Q: What does VASP (HSE06, coarse mesh) give for Ga3InAs4 at +1.1% strain?
A: The common logarithm of the Auger coefficient for the direct eeh process is -30.35 cm⁶/s, the log₁₀ C$_{p}$ (direct Auger) is -28.20 cm⁶/s and the height of the lowest X or L conduction-band minimum is 0.576 eV.

Q: What does golden rule with model ε(q) on k·p from HSE with spin-orbit coupling, exact exchange interpolated by composition give for Ga3InAs2Sb2 at +2% strain?
A: The common logarithm of the Auger coefficient for the direct eeh process is -26.06 cm⁶/s and the log₁₀ C$_{p}$ (direct Auger) is -26.03 cm⁶/s.

Q: What does VASP (HSE06, coarse mesh) give for In$_{2}$AsP under −1% strain?
A: The common logarithm of the Auger coefficient for the direct eeh process is -30.40 cm⁶/s and the height of the lowest X or L conduction-band minimum is 0.921 eV.

Q: What does golden rule with model ε(q) on k·p from HSE with spin-orbit coupling, exact exchange interpolated by composition give for GaIn3As4 at −1.15% strain?
A: The common logarithm of the Auger coefficient for the direct eeh process is -28.22 cm⁶/s.

Task: estimate the golden rule with model ε(q) on k·p from HSE with spin-orbit coupling, exact exchange interpolated by composition result for GaInSb$_{2}$ under −1.7% strain.
Answer: common logarithm of the Auger coefficient for the direct eeh process -27.18 cm⁶/s

Task: estimate the golden rule with model ε(q) on k·p from HSE with spin-orbit coupling, exact exchange interpolated by composition result for InSb at +0.4% strain.
Answer: common logarithm of the Auger coefficient for the direct eeh process -25.51 cm⁶/s

Task: estimate the golden rule with model ε(q) on k·p from HSE with spin-orbit coupling, exact exchange interpolated by composition result for In$_{4}$AsP$_{2}$Sb under −2% strain.
Answer: common logarithm of the Auger coefficient for the direct eeh process -28.09 cm⁶/s and log₁₀ C$_{p}$ (direct Auger) -27.74 cm⁶/s

Task: estimate the VASP (HSE06, coarse mesh) result for AlIn3Sb4 at +1.4% strain.
Answer: common logarithm of the Auger coefficient for the direct eeh process -28.58 cm⁶/s, log₁₀ C$_{p}$ (direct Auger) -28.83 cm⁶/s and height of the lowest X or L conduction-band minimum 0.412 eV

Q: What does VASP (mBJ) give for Ga2In2As3P at +0.5% strain?
A: The common logarithm of the Auger coefficient for the direct eeh process is -29.30 cm⁶/s and the height of the lowest X or L conduction-band minimum is 0.420 eV.

Task: estimate the golden rule with model ε(q) on k·p from HSE with spin-orbit coupling, exact exchange interpolated by composition result for the GaSb system.
Answer: common logarithm of the Auger coefficient for the direct eeh process -30.83 cm⁶/s

Task: estimate the golden rule with model ε(q) on k·p from HSE with spin-orbit coupling, exact exchange interpolated by composition result for GaIn3Sb4 at −1.4% strain.
Answer: common logarithm of the Auger coefficient for the direct eeh process -26.59 cm⁶/s and log₁₀ C$_{p}$ (direct Auger) -26.26 cm⁶/s

Q: What does golden rule with model ε(q) on k·p from HSE with spin-orbit coupling, exact exchange interpolated by composition give for AlIn3As4 at +1.35% strain?
A: The common logarithm of the Auger coefficient for the direct eeh process is -30.21 cm⁶/s and the log₁₀ C$_{p}$ (direct Auger) is -28.42 cm⁶/s.

Q: What does VASP (HSE06, coarse mesh) give for GaIn$_{3}$As$_{3}$Sb under −1% strain?
A: The common logarithm of the Auger coefficient for the direct eeh process is -26.27 cm⁶/s, the log₁₀ C$_{p}$ (direct Auger) is -26.23 cm⁶/s and the height of the lowest X or L conduction-band minimum is 0.519 eV.